DFT results

free-standing (110) film of zinc blende ZnO (F-43m) that is 10 cation layers thick, Miller indices referred to a 4.5 × 4.5 × 4.5 Å cell, 2×2 surface cell, 6 H2O adsorbed per 58 Å² cell on each surface by LDA on r2SCAN+rVV10 geometries (remark: not checked against measurements; sensitive to the arrangement of H) => magnitude of the vacuum-level step across the film 0.01 eV
free-standing (10-10) film of hexagonal La2O3, space group P-3m1, 4 cation layers thick, Miller indices referred to a 3.9 × 3.9 × 6.1 Å cell, 2×1 surface cell, 5 H2O adsorbed per 48 Å² cell on each surface by LDA on r2SCAN+rVV10 geometries (remark: not checked against measurements; sensitive to the arrangement of H) => magnitude of the vacuum-level step across the film 0.00 eV
M-phase (P21/c) Hf0.5Zr0.5O2 (001) film with 2 layers of metal ions and vacuum on both sides, alternately stacked Hf and Zr planes, 2 F replacing one O at a coverage of 2 substitution(s) per 27 Å² cell on each face by LDA on r2SCAN+rVV10 geometries (remark: not checked against measurements) => magnitude of the vacuum-level step across the film 0.05 eV
isolated GaN(100) slab of 8 cation planes built from the B1 (Fm-3m) phase, 2 adsorbed H2O per face in a 2×2 cell (36 Å²) by r2SCAN+rVV10 (remark: not checked against measurements; it may have no barrier to the lower form; sensitive to the arrangement of H; only metastable) => magnitude of the vacuum-level step across the film 0.00 eV, ΔIP vs. bare film (bulk VBM reference, mean of both surfaces) -3.39 eV
unsupported 10-cation-layer slab model of the rutile (P42/mnm) GeO2 (001) surface, 4 adsorbed H2O per face in a 2×2 cell (78 Å²) by PBEsol on r2SCAN+rVV10 geometries (remark: not checked against measurements; sensitive to the arrangement of H) => magnitude of the vacuum-level step across the film 0.00 eV
a free-standing (110) film of 4 cation layers cut from rutile (P42/mnm) SnO2, 2×1 cell, with 2 NH3 taken up on each face per 43 Å² cell by r2SCAN on r2SCAN+rVV10 geometries (remark: not checked against measurements; sensitive to the arrangement of H) => magnitude of the vacuum-level step across the film 0.00 eV
a free-standing (-111) film of 5 cation layers cut from monoclinic (P21/c) HfO2, with 1 HF taken up on each face per 44 Å² cell by PBEsol on r2SCAN+rVV10 geometries (remark: not checked against measurements; sensitive to the arrangement of H) => magnitude of the vacuum-level step across the film 0.00 eV